Relaxed structures from a DFT study of P on Si's site near the interface of SiO2 on Si(001) (model 3)

They can include metastable forms and reference structures, such as a clean host or a free molecule. Learned potentials proposed many of the starting structures, and made any amorphous part.

A periodic cell (H6O69Si133), relaxed in r2SCAN:
208
Lattice="10.8886 0 0 0 10.8886 0 0.5359 0.1607 30.0152" pbc="T T T"
O 8.201 2.556 0.088
Si 3.715 9.554 0.34
Si 7.047 1.397 0.52
Si 1.642 7.16 0.541
Si 4.402 4.149 0.616
Si 1.254 1.297 0.681
Si 9.321 3.616 0.71
Si 9.154 9.055 0.708
Si 7.578 7.249 0.786
O 5.076 8.914 0.912
Si 2.821 5.46 1.799
Si 8.357 5.372 1.939
Si 2.757 0.049 1.952
Si 5.643 2.694 1.964
Si 0.088 8.188 1.957
Si 8.194 10.79 1.976
Si 10.869 2.593 2.101
Si 5.805 8.032 2.081
Si 1.465 4.076 3.235
Si 4.216 1.345 3.285
Si 6.955 4.074 3.345
Si 4.225 6.725 3.267
Si 9.729 6.718 3.336
Si 1.444 9.537 3.329
Si 9.562 1.211 3.414
Si 6.917 9.52 3.476
Si 2.835 2.716 4.627
Si 2.858 8.137 4.619
Si 8.278 2.683 4.716
Si 0.177 5.393 4.71
Si 5.554 5.4 4.694
Si 8.338 8.101 4.704
Si 5.529 10.897 4.74
Si 0.099 10.822 4.755
Si 1.473 1.353 6.03
Si 4.191 4.05 6.047
Si 1.526 6.785 6.041
Si 4.173 9.495 6.046
Si 6.907 1.359 6.09
Si 9.671 4.035 6.054
Si 6.927 6.772 6.051
Si 9.655 9.458 6.107
Si 5.553 2.717 7.432
Si 11.018 2.689 7.431
Si 2.862 5.428 7.424
Si 8.297 5.403 7.4
Si 0.15 8.115 7.428
Si 5.558 8.15 7.406
Si 2.819 10.869 7.399
Si 8.281 10.862 7.427
Si 4.184 1.347 8.757
Si 9.646 1.334 8.802
Si 1.495 4.056 8.779
Si 6.936 4.068 8.789
Si 4.218 6.793 8.8
Si 9.664 6.756 8.767
Si 1.478 9.506 8.785
Si 6.904 9.517 8.784
Si 2.863 2.708 10.145
Si 11.02 5.402 10.136
Si 8.284 8.127 10.096
Si 5.535 10.905 10.128
Si 8.284 2.708 10.169
Si 5.594 5.435 10.155
Si 2.845 8.166 10.157
Si 11.012 10.856 10.156
Si 1.509 1.338 11.499
Si 6.866 1.378 11.522
Si 4.237 4.072 11.514
Si 9.668 4.07 11.527
Si 1.493 6.758 11.496
Si 6.957 6.798 11.516
Si 9.615 9.477 11.47
Si 4.187 9.569 11.51
Si 11.054 2.696 12.845
Si 10.952 8.077 12.812
Si 5.579 8.21 12.805
Si 8.207 10.827 12.789
Si 2.903 5.44 12.871
Si 8.318 5.44 12.905
Si 2.845 10.912 12.932
Si 5.557 2.762 12.966
Si 9.59 1.301 14.05
Si 1.419 9.428 14.113
Si 1.557 4.049 14.212
Si 4.276 6.879 14.191
Si 6.881 9.519 14.247
Si 6.96 4.151 14.329
Si 9.654 6.786 14.318
Si 4.196 1.404 14.366
Si 10.875 10.747 15.377
Si 8.372 2.668 15.513
Si 2.807 8.167 15.502
Si 11.097 5.388 15.575
Si 5.763 5.757 15.646
Si 8.254 8.19 15.638
Si 3.045 2.974 15.744
Si 5.577 10.904 15.669
O 1.048 0.88 16.099
Si 10.099 3.648 16.765
Si 7.262 1.157 16.924
Si 4.216 4.627 16.861
Si 1.785 6.559 16.881
Si 3.985 9.633 16.867
Si 9.396 9.758 16.899
Si 0.813 2.016 17.231
O 2.331 2.609 17.234
Si 6.899 7.141 17.258
O 3.009 5.605 17.417
O 8.342 10.91 17.433
H 3.07 10.566 17.582
O 5.013 4.011 18.142
H 9.684 4.032 18.127
O 6.765 2.016 18.223
O 1.068 7.208 18.191
O 9.992 9.004 18.23
Si 5.352 8.549 18.373
O 11.193 1.25 18.561
Si 6.316 3.424 18.886
O 7.552 4.484 18.919
Si 10.618 7.684 18.949
O 9.554 6.45 18.955
Si 7.976 6.05 19.147
O 5.96 9.84 19.215
O 4.738 7.539 19.525
Si 10.929 1.255 20.151
O 5.862 3.147 20.395
O 11.052 8.13 20.442
O 9.34 1.204 20.522
O 0.697 2.604 20.717
O 7.718 6.365 20.738
Si 5.644 10.422 20.702
O 0.705 10.778 20.736
O 4.67 0.819 20.754
O 3.284 2.988 21.058
Si 4.541 7.697 21.133
Si 4.746 2.36 21.25
O 7.04 10.898 21.331
O 1.616 4.979 21.427
Si 10.933 9.444 21.38
O 3.016 7.303 21.498
O 4.908 9.23 21.526
Si 8.591 0.255 21.617
Si 1.806 3.363 21.604
O 9.35 9.714 21.616
O 5.503 6.715 21.971
Si 7.004 6.172 22.192
Si 2.322 6.11 22.344
O 6.99 4.616 22.662
O 5.271 2.524 22.775
O 0.774 9.188 22.789
O 8.715 0.937 23.066
O 1.552 2.863 23.117
O 3.482 5.341 23.169
O 1.284 6.709 23.421
O 7.672 7.054 23.385
Si 6.233 3.531 23.612
H 1.979 3.315 23.852
Si 0.637 8.087 23.959
O 9.986 7.817 24.287
Si 8.123 1.25 24.526
O 7.269 2.624 24.457
O 5.333 4.355 24.675
Si 3.957 5.189 24.697
Si 8.544 7.298 24.734
O 7.214 10.891 25.049
O 1.374 8.611 25.277
O 2.744 4.327 25.36
O 4.186 6.634 25.379
O 9.41 1.468 25.478
O 8.676 5.868 25.506
O 7.946 8.434 25.746
H 2.84 10.599 25.833
O 5.458 8.974 25.871
Si 6.922 9.662 26.072
O 0.822 2.694 26.209
Si 2.147 9.449 26.419
Si 4.591 7.745 26.493
Si 10.195 2.26 26.635
Si 2.111 3.568 26.64
O 9.362 3.628 26.928
Si 8.983 5.211 26.954
O 3.234 8.413 27.072
O 3.272 2.605 27.23
O 5.263 4.359 27.399
O 1.079 9.986 27.513
O 10.256 6.014 27.592
O 5.468 6.98 27.636
O 7.004 10.308 27.585
O 1.712 4.705 27.709
O 5.73 1.754 27.754
O 7.65 5.404 27.849
O 10.326 1.202 27.871
Si 4.67 2.956 27.964
Si 6.072 5.561 28.143
Si 0.566 5.473 28.547
Si 11.006 10.768 28.546
Si 6.239 0.452 28.618
O 9.914 9.723 29.149
O 4.836 10.603 29.1
O 1.306 6.684 29.313
H 7.637 7.285 29.408
O 4.375 3.219 29.536
O 10.774 4.381 29.519
H 2.37 2.368 29.704
O 5.829 5.389 29.745
O 0.949 0.328 29.854
O 3.209 8.49 29.988

A periodic cell (H12O138PSi265, charge +1), relaxed in HSE06:
416
Lattice="10.8886 10.8886 0 -10.8886 10.8886 0 0.5359 0.1607 30.0152" pbc="T T T"
O -8.045 8.21 0.155
O 2.832 8.177 0.17
O -2.588 13.566 0.246
O -2.565 2.697 0.272
Si 1.681 7.085 0.614
Si 3.947 9.303 0.642
Si -6.474 14.989 0.649
Si 4.42 14.997 0.639
Si 1.682 17.992 0.614
Si 1.28 1.282 0.72
Si -1.721 9.088 0.744
Si -6.947 9.304 0.703
Si 1.302 12.153 0.712
Si -3.413 7.365 0.788
Si -3.636 12.447 0.831
Si 7.257 12.439 0.79
Si -1.465 14.65 0.832
Si -3.427 18.258 0.797
Si -1.737 19.985 0.764
Si -1.456 3.766 0.855
Si 2.838 5.405 1.867
Si 2.844 16.305 1.856
Si -2.562 5.506 1.997
Si -5.281 8.194 1.969
Si 0.106 8.193 1.975
Si 5.588 8.203 1.964
Si -8.067 10.931 1.992
Si 2.835 10.907 1.982
Si -2.564 16.392 1.986
Si 0.103 19.09 1.976
Si -2.569 10.818 2.105
Si 8.309 10.836 2.116
Si -5.222 13.649 2.085
Si 5.676 13.643 2.065
Si 0.053 2.613 2.19
Si 0.059 13.501 2.158
Si 1.5 4.079 3.329
Si -6.661 6.76 3.278
Si 4.234 6.757 3.277
Si 4.229 12.264 3.335
Si 1.497 14.974 3.313
Si -3.913 4.153 3.41
Si -1.164 6.783 3.384
Si -9.43 9.557 3.36
Si -4.035 9.564 3.428
Si 1.462 9.558 3.353
Si 6.848 9.561 3.423
Si -6.661 12.263 3.354
Si -3.9 15.045 3.416
Si -1.161 17.666 3.38
Si -1.245 12.16 3.512
Si 9.639 12.15 3.53
Si 2.857 8.145 4.646
Si -8.029 8.15 4.65
Si 0.173 5.427 4.744
Si -5.325 5.465 4.735
Si -2.596 8.159 4.701
Si -8.031 13.624 4.711
Si 2.858 13.623 4.692
Si 0.174 16.312 4.739
Si -5.327 16.351 4.736
Si -2.6 19.047 4.693
Si -2.593 2.733 4.766
Si 0.148 10.841 4.814
Si -5.349 10.924 4.782
Si 5.536 10.926 4.773
Si -2.588 13.617 4.765
Si 0.151 21.732 4.827
Si -1.202 4.071 6.099
Si -3.954 6.819 6.087
Si 1.526 6.808 6.071
Si -6.708 9.513 6.072
Si -1.252 9.495 6.114
Si 4.179 9.513 6.064
Si -9.382 12.258 6.101
Si -3.966 12.278 6.118
Si 1.504 12.261 6.087
Si 6.918 12.277 6.114
Si -6.674 14.98 6.087
Si -1.199 14.959 6.098
Si 4.208 14.98 6.076
Si -3.95 17.706 6.085
Si 1.525 17.695 6.069
Si -1.253 20.376 6.113
Si -2.585 5.437 7.429
Si 0.135 8.14 7.437
Si -5.324 8.181 7.443
Si 5.563 8.181 7.437
Si -8.045 10.88 7.448
Si 2.84 10.88 7.438
Si -2.584 16.324 7.428
Si 0.135 19.026 7.437
Si 0.141 2.713 7.47
Si 2.865 5.454 7.455
Si -2.598 10.893 7.457
Si 8.289 10.893 7.452
Si -5.32 13.633 7.461
Si 0.143 13.599 7.466
Si 5.564 13.635 7.454
Si 2.866 16.342 7.452
Si 1.506 4.079 8.807
Si -1.219 6.782 8.79
Si 4.223 6.819 8.821
Si -3.976 9.547 8.809
Si 1.473 9.522 8.795
Si 6.912 9.546 8.805
Si -1.235 12.247 8.828
Si 9.651 12.245 8.826
Si -6.685 12.258 8.784
Si 4.2 12.259 8.777
Si -3.94 14.981 8.809
Si 1.506 14.967 8.805
Si 6.945 14.981 8.806
Si -1.218 17.668 8.79
Si 4.221 17.705 8.822
Si 1.473 20.407 8.797
Si -2.6 8.148 10.116
Si -2.601 19.037 10.113
Si 0.137 5.424 10.155
Si 2.839 8.183 10.171
Si -5.341 10.929 10.156
Si 0.129 10.872 10.172
Si 5.545 10.93 10.15
Si -8.016 13.612 10.165
Si -2.6 13.617 10.191
Si 2.872 13.611 10.164
Si 8.286 13.618 10.188
Si -5.291 16.341 10.17
Si 0.138 16.311 10.155
Si 5.598 16.341 10.17
Si 2.838 19.069 10.173
Si 0.128 21.761 10.171
Si -1.218 4.088 11.535
Si -3.928 6.813 11.524
Si 1.499 6.773 11.514
Si -1.265 9.493 11.484
Si 9.622 9.492 11.482
Si -6.703 9.586 11.514
Si 4.185 9.588 11.512
Si -9.373 12.238 11.505
Si 1.515 12.239 11.506
Si -4.013 12.286 11.544
Si 6.872 12.287 11.54
Si -6.644 14.974 11.525
Si -1.216 14.976 11.538
Si 4.245 14.973 11.525
Si -3.928 17.702 11.523
Si 1.499 17.659 11.515
Si 0.165 2.704 12.843
Si 0.069 8.091 12.826
Si -5.315 8.219 12.805
Si 5.573 8.221 12.803
Si -2.675 10.839 12.801
Si 8.211 10.838 12.797
Si 0.167 13.593 12.846
Si 0.067 18.979 12.824
Si 2.907 5.446 12.881
Si -2.572 5.452 12.91
Si -8.043 10.922 12.938
Si 2.847 10.924 12.938
Si -2.572 16.341 12.91
Si 2.908 16.333 12.883
Si -5.333 13.663 12.981
Si 5.555 13.663 12.982
Si 9.597 12.199 14.048
Si 1.43 9.442 14.121
Si -1.289 12.201 14.053
Si 1.43 20.327 14.119
Si 1.556 4.048 14.209
Si 4.274 6.89 14.189
Si -4.01 9.523 14.241
Si 6.878 9.525 14.239
Si 1.558 14.937 14.212
Si 4.276 17.776 14.192
Si -1.234 6.792 14.315
Si -3.927 15.05 14.329
Si 6.962 15.05 14.33
Si -1.235 17.683 14.315
Si -6.697 12.297 14.37
Si 4.191 12.298 14.373
Si -0.01 10.755 15.38
Si 10.877 10.754 15.375
Si 2.814 8.175 15.509
Si -2.515 13.562 15.506
Si 8.377 13.56 15.504
Si 2.813 19.062 15.509
Si 0.211 5.389 15.563
Si -5.13 5.761 15.646
Si 5.757 5.764 15.64
Si -2.644 8.188 15.631
Si 8.243 8.191 15.632
Si 0.212 16.279 15.561
Si 3.03 2.97 15.747
Si -5.312 10.901 15.662
Si 5.577 10.902 15.663
Si 3.029 13.859 15.754
O 1.048 0.887 16.094
O 1.045 11.771 16.112
Si -0.788 3.652 16.752
Si 4.205 4.631 16.847
Si -0.79 14.546 16.75
Si 1.781 6.561 16.866
Si -6.887 9.629 16.876
Si 4.002 9.632 16.877
Si -1.503 9.757 16.884
Si 9.386 9.759 16.885
Si -3.629 12.045 16.904
Si 7.261 12.048 16.902
Si 4.207 15.52 16.858
Si 1.781 17.45 16.868
Si 0.807 2.016 17.229
O 2.322 2.609 17.236
Si 0.802 12.911 17.235
O 2.319 13.501 17.243
Si -3.985 7.132 17.255
Si 6.895 7.134 17.25
O 3.002 5.609 17.403
O -2.551 10.912 17.411
O 8.339 10.915 17.411
O 3.002 16.5 17.407
H -7.799 10.563 17.591
H 3.088 10.568 17.587
H -1.21 4.048 18.108
O -5.883 14.899 18.12
H -1.207 14.943 18.107
O 5.007 14.906 18.134
O 1.054 7.207 18.17
O -0.91 8.993 18.209
O -4.142 12.899 18.197
O 6.749 12.908 18.192
O 1.05 18.094 18.17
O -0.91 19.883 18.209
Si -5.518 8.541 18.38
Si 5.361 8.537 18.385
O 0.29 1.24 18.549
O 0.272 12.153 18.562
O -3.347 4.467 18.915
Si -0.281 7.681 18.93
Si -4.591 14.3 18.866
Si 6.302 14.302 18.873
O -3.349 15.35 18.902
O -1.346 17.336 18.948
Si -0.284 18.569 18.93
O -1.34 6.446 18.951
Si -2.911 6.028 19.139
Si -2.918 16.914 19.122
O -4.917 9.828 19.23
O 5.97 9.815 19.241
O -6.107 7.524 19.536
O 4.752 7.521 19.533
Si 0.02 1.236 20.135
Si 0.016 12.143 20.149
O 0.157 8.134 20.42
O -5.067 14.014 20.367
O 5.836 14.006 20.374
O 0.158 19.019 20.419
O -1.566 12.088 20.547
O 9.324 12.056 20.512
O 0.655 2.597 20.693
O -3.161 6.322 20.735
Si -5.249 10.409 20.708
Si 5.649 10.389 20.725
O -10.191 10.773 20.731
O 0.684 10.779 20.728
O -6.236 11.683 20.749
O 0.667 13.493 20.712
O -3.186 17.209 20.713
O 4.674 11.672 20.772
O -7.646 13.849 21.037
O 3.259 13.831 21.041
Si -6.314 7.678 21.138
Si 4.553 7.665 21.138
Si -6.181 13.23 21.221
Si 4.727 13.221 21.235
O 1.571 4.96 21.416
Si 0.035 9.438 21.363
O -3.863 10.893 21.356
O 7.042 10.858 21.366
O 1.611 15.845 21.428
Si 0.051 20.32 21.37
O 3.031 7.256 21.493
O -5.977 9.216 21.536
O 4.91 9.196 21.543
O 3.056 18.144 21.486
Si 1.766 3.342 21.58
O -1.548 9.698 21.608
O 9.363 9.696 21.636
Si -2.307 11.123 21.625
Si 8.596 11.117 21.625
Si 1.791 14.226 21.593
O -5.344 6.723 22
O 5.513 6.685 21.983
Si -3.858 6.131 22.188
Si -3.88 17.002 22.164
Si 2.304 6.078 22.324
Si 2.352 16.962 22.328
O -3.917 15.446 22.634
O -3.902 4.579 22.665
O 0.762 9.177 22.772
O -5.667 13.396 22.752
O 5.24 13.407 22.761
O 0.797 20.046 22.769
O 1.504 2.826 23.086
O 3.437 5.25 23.132
O -2.175 11.768 23.095
O 8.741 11.816 23.065
O 1.531 13.715 23.1
O 3.5 16.151 23.129
O 1.305 6.709 23.42
O -3.143 6.983 23.379
O 1.369 17.588 23.438
O -3.161 17.839 23.353
Si -4.692 14.385 23.584
Si 6.217 14.384 23.603
H 1.957 3.245 23.821
H 1.974 14.14 23.837
Si 0.676 18.952 23.943
Si 0.668 8.091 23.955
O -0.861 7.812 24.334
O -0.853 18.624 24.251
O 7.229 13.449 24.443
O -3.677 13.458 24.438
Si -2.796 12.112 24.526
Si 8.095 12.085 24.507
Si 3.909 5.109 24.652
Si -2.294 7.246 24.727
O -5.572 15.22 24.657
O 5.337 15.214 24.68
Si 3.941 16.008 24.661
Si -2.293 18.104 24.689
O 7.181 10.806 24.951
O -3.727 10.861 25.052
O 2.748 4.202 25.343
O 4.054 6.556 25.333
O 1.414 8.647 25.256
O 2.746 15.139 25.334
O 4.111 17.463 25.337
O 1.364 19.515 25.276
O -2.151 5.849 25.543
O -1.557 12.347 25.529
O 9.331 12.315 25.524
O -2.15 16.708 25.518
O -2.959 8.394 25.704
O 7.969 8.366 25.652
O 5.457 8.796 25.759
O -5.471 8.869 25.847
Si 6.895 9.545 25.935
H -8.027 10.564 25.905
H 2.88 10.6 25.914
Si -4.025 9.57 25.96
O 0.788 2.645 26.194
O 0.788 13.575 26.178
Si 4.551 7.628 26.436
Si -8.751 9.411 26.449
Si 2.174 9.43 26.444
Si -6.352 7.634 26.473
Si -0.723 2.216 26.646
Si 2.063 3.524 26.632
Si -0.704 13.129 26.648
Si 2.063 14.458 26.627
O -1.507 3.606 26.967
Si -1.883 5.186 26.995
O -1.502 14.504 26.989
Si -1.882 16.086 26.984
O -7.669 8.349 27.082
O 3.255 8.368 27.067
O -7.695 13.456 27.308
O 3.167 13.511 27.317
O 6.939 10.162 27.441
O -5.478 14.942 27.441
O 5.358 15.021 27.438
O 5.389 6.757 27.532
O -3.999 10.232 27.532
O -5.476 6.815 27.571
O 1.1 9.938 27.55
O 1.655 15.641 27.637
O 1.089 20.832 27.561
O 1.68 4.695 27.663
O -0.64 5.997 27.677
O -0.661 16.921 27.673
O -3.24 5.375 27.848
O -5.494 12.234 27.817
O 5.394 12.32 27.772
O -3.241 16.258 27.84
O -0.528 12.063 27.865
O 10.344 12.059 27.878
Si -6.293 13.69 28.043
Si 4.603 13.702 28.022
Si -4.821 16.295 28.106
Si 6.065 16.317 28.123
Si 6.169 11.098 28.512
Si 0.612 5.49 28.578
Si 0.149 10.755 28.567
Si 11.018 10.754 28.579
P -4.738 11.107 28.554
Si 0.593 16.41 28.57
O -0.97 9.743 29.182
O 9.924 9.731 29.204
O 1.415 6.688 29.302
O -5.733 10.232 29.316
O 5.116 10.173 29.323
O 1.4 17.598 29.311
H -3.182 7.295 29.373
H -3.179 18.175 29.381
O -3.72 11.762 29.476
O 7.228 11.792 29.507
O 0.008 4.449 29.64
O -6.451 13.963 29.617
O 4.411 14.019 29.599
O -0.017 15.35 29.615
H 2.386 13.239 29.734
O -5.102 16.197 29.704
O 5.808 16.227 29.726
H 2.369 2.376 29.752
O -9.922 11.228 29.875
O 0.963 11.217 29.878
